Simulation summary

Calculations on an added bromine atom in amorphous MoN (in one cell, at the most stable site, with nearby atoms Mo 2.49, Mo 2.54, Mo 2.57, N 2.64, Mo 2.81, N 2.83, N 2.83, N 2.86 Å away) with r²SCAN (remark: a most stable site has a host atom moved to another place, and a lower one may have been missed; a learned potential made the glass) yield a Bader charge on Br of -0.46 e, a rough estimate of the partial volume of bromine of 13.4 Å³, a ΔM_cell on adding Br of 0.83 Bohr magnetons and a maximum host-atom displacement (N atom) of 2.86 angstrom.
Calculations on InP (F-43m) with Sn on 3.12% of the P sites (6.1×10²⁰ cm⁻³) (periodic array of neutral dopants, at the undoped r2SCAN+rVV10 lattice, no spin-orbit coupling) with TASK on r2SCAN geometries (remark: not checked against measurements; its carriers are neither clearly free nor bound; the valence band edge is ill-defined) yield a calculated average majority-spin in-gap impurity band energy relative to the VBM of 0.10 eV, a calculated in-gap impurity band minimum above the VBM (majority spin) of -0.03 eV, a calculated highest energy of the dopant-induced gap band in the majority spin channel with respect to the VBM of 0.28 eV, an occupation of the spin-up (majority) impurity band in the bandgap of 94 %, a Sn contribution to the majority-spin impurity band in the band gap of 22 % and a contribution from the neighbours of Sn to the impurity band in the band gap (majority spin) of 17 %.
Calculations on Si2Cl6 adsorbed on the Cp-precovered, Co/Si-terminated CoSi(100) surface (1.9 Cp/nm²) (in-plane cell area 1.56 nm²) with rev-vdW-DF2 yield a net Bader charge of the adsorbate of -0.76 e, an adsorption-induced work function change of 0.63 eV and an ω_max of the adsorbate (harmonic) of 557 cm^-1.
Calculations on interstitial O near the interface of amorphous SiO2 on amorphous InGaZnO4 (4.7 Å into the amorphous InGaZnO4 from interface 1, bonded to 1 Ga + 1 In + 1 O at charge +2, bonded to 2 Ga + 2 In at charge -2) with TASK (remark: one site in one model; one charge is only metastable; the glass itself may hold the carrier; the defect moves or rebonds away from this site; its depth differs with its charge; the same calculation in HSE06 missed its lab check) yield a thermodynamic transition level ε(+2/0) relative to the valence band maximum of amorphous InGaZnO4 of -0.06 eV and a thermodynamic transition level ε(+1/0) relative to the valence band maximum of amorphous InGaZnO4 of -0.06 eV.
With DD-PBE0 on HSE06 geometries, we obtain for Sb on Sn's site next to Zn on Sn's site in rutile SnO2 [P42/mnm] (charge +1, spin 1, about C1 symmetry) a total spin population on the O atoms of 2.03 electrons, a total spin population on the Sb atoms of 0.00 electrons, a total spin population on the Sn atoms of -0.03 electrons and a total spin population on the Zn atoms of 0.00 electrons.
Calculations on a complex of a Si antisite on the Hf site and a Si antisite on the Hf site in tetragonal HfSiO4 [I41/amd] (charge +3, spin 3/2, about C1 symmetry, nucleus: Si with 4 O at 1.60 to 1.71 Å, part of the defect, 7.06 Å from the atom with the most spin) with HSE (remark: the isotropic part lacks core polarization) yield a ²⁹Si isotropic hyperfine coupling constant of 0.14 MHz and a ²⁹Si anisotropic hyperfine parameter b (with A∥ = a + 2b) of -0.08 MHz.
With PBEsol on HSE06 geometries, we obtain for F on O's site next to Lu on Hf's site in monoclinic HfO2 [P21/c] (charge +1, spin 1/2, on the O site with 3 Hf at a mean 2.08 Å, about C1 symmetry, nucleus: Hf with 7 O at 2.04 to 2.26 Å, 3.51 Å from the atom with the most spin) (remark: the isotropic part lacks core polarization) an A_iso(¹⁷⁷Hf) of -4.96 MHz and an axial part (A∥ − A_iso)/2 of the ¹⁷⁷Hf hyperfine tensor of -0.05 MHz.
Calculations on the recoil ejection of SiF3 from the surface of HF-modified H:Si(100)-(2×1) (5.1 added HF/nm², originally one H per dimer atom) (single trajectory, recoil energy 5.412 eV, whole SiF3 group kicked along the outward surface normal, 1 Si–Si bond to the surface, group's Si atom 1.48 Å below the topmost atom, 1.18 nm² cell, 0 K) with r2SCAN molecular dynamics yield a z(298.3 fs) − z(0) for SiF3 of 3.50 angstrom and a z(430.3 fs) − z(0) for SiF3 of 4.00 angstrom.
Calculations on an O atom (bonded to 1 In and 3 Zn; 3.33 Å from the defect) at interstitial H (charge -1; as H on metal; nearest metals In at 1.9 Å, In at 2.0 Å, Zn at 2.8 Å, In at 2.9 Å and Zn at 3.1 Å) in amorphous indium-zinc oxide (1:2 In:Zn) with HSE06 on r2SCAN geometries (remark: such values missed their lab check; a learned potential made the glass; usually not the lowest form at this charge; the sign means little, as η is near 1) yield a ¹⁷O C_Q of -2.34 MHz.
Calculations on a complex of Mg at the Si position and a Si antisite on the N site in β-Si3N4 [P63/m] (charge 0, spin 1/2, on the N site with 3 Si at a mean 1.73 Å, about Cs symmetry, nucleus: N with 3 Si at 1.72 to 1.76 Å, 1.76 Å from the atom with the most spin, mean of 2 alike) with DD-PBE0 on HSE06 geometries yield a ¹⁴N Fermi contact hyperfine constant of 17.6 MHz, a ¹⁴N anisotropic hyperfine constant b (A∥ = a + 2b) of 2.35 MHz, a ¹⁴N NQCC of -2.16 MHz and a ∫(ρ↑ − ρ↓) dV over the atom's Voronoi cell of 0.048 electrons.
With PBEsol on HSE06 geometries, we obtain for a complex of Al at the Zr position and Sc at the Zr position in monoclinic ZrO2 [P21/c] (charge -1, spin 1/2, about C1 symmetry, nucleus: Zr with 7 O at 2.05 to 2.31 Å, 2.31 Å from the atom with the most spin) (remark: this charge is never the stable one; the isotropic part is numerically unsure by about 3 MHz; the isotropic part lacks core polarization) an isotropic component of the ⁹¹Zr hyperfine tensor of 8.18 MHz.
With PBE0-D3(BJ)//ωB97X-D3(BJ), we obtain for the gas-phase dissociative electron attachment e⁻ + BMe2(Me-amd) → BMe(Me-amd)⁻ + CH3 (Me-amd: N,N'-dimethylacetamidinato) (remark: not checked against measurements) a thermodynamic threshold energy at 0 K of 3.36 eV.
Calculations on Ta single atom on free-standing 1L 1H-MoS2 with an opposite-face S divacancy at minimum separation, at 6% biaxial tensile strain with HSE06+rVV10 on r2SCAN+rVV10 geometries (remark: the same calculation in r2SCAN+rVV10 missed its lab check) yield a binding strength at the deepest site, measured from the isolated atom (positive if bound) of 8.67 eV, a transition-state energy for penetration relative to the free atom of -7.52 eV, an energy of the most strongly bound site measured from the adatom state on the pristine sheet of -2.13 eV and an energy relative to an adatom on the pristine sheet at the transition state for passing through of -0.98 eV.
With LAK on r2SCAN geometries, we obtain for an In atom (bonded to 6 O at 2.07 to 2.52 Å) in amorphous In2O3 (defect-free, melt-quenched sample 6) (remark: such values missed their lab check, which had only other elements; a learned potential made the glass) a ¹¹⁵In quadrupole coupling C_Q (eQV_zz/h) of 156 MHz.
Calculations on a pair of substitutional chlorine (replacing rhodium) and interstitial oxygen atoms in cubic Rh [Fm-3m] (108-site supercell, pair separation 4.24 Å, 1 common host neighbor, O coordinated by 4 Rh) with PBEsol on rescaled r2SCAN geometries (remark: not checked against measurements; the interaction reaches far, so further shells and periodic images may matter) yield a binding energy of the complex (positive if association is favoured) of 0.151 eV.
With r2SCAN-D4//ωB97X-D3(BJ), we obtain for the product-side complex on the gas-phase ligand-exchange pathway from NiCl2 + Al(C2H5)3 to Ni(C2H5)Cl + Al(C2H5)2Cl (2S+1 = 3) (remark: not checked against measurements) an enthalpy relative to the separated reactants at 298 K of -174.9 kJ mol⁻¹.